With SCAN, we obtain for MgGeTi2O6 (space group R3) a m_e* of 2.35 m0.
Calculations on the (111) surface of RuAg2 (space group Fm-3m) (3.6 Å film) with PBE yield a computed band gap of 0.00 eV.